| Formula | Case | Functional | Remark | Result |
|---|---|---|---|---|
| bare Ge(100) in the p(2×2) buckled-dimer reconstruction | C atom (bonded to 2 C and O) of intact adsorbed acetylacetone (enol), coverage 0.78 per nm² | r2SCAN ΔSCF on r2SCAN+rVV10 geometries | not checked against measurements | initial-state part of the C 1s shift (relative to C bonded to O and 2 C in gaseous Hacac, 1.25, 1.43 and 1.50 Å from its heavy neighbours) -0.25 eV |
| Si(110), with one H on each top Si atom | etch step (*Si)(*SiH)2SiH + HF(g) → (*Si)(*SiH)2SiF + H2(g) (HF replacing H), 1.25 nm² cell | transition-state theory on HSE06-D3(BJ)//r2SCAN+rVV10 with a ωB97M-V cluster correction | r2SCAN+rVV10 missed its lab check on barriers | log10 of the rate of passage through the TS in s⁻¹ per free site from the gas-phase reactant at 1 Torr and 25 °C -19.8; log10 of the rate of passage through the TS in s⁻¹ per free site from the gas-phase reactant at 1 Torr and 250 °C -9.9; log10 of the rate of passage through the TS in s⁻¹ per free site from the gas-phase reactant at 1 Torr and 600 °C -4.5 |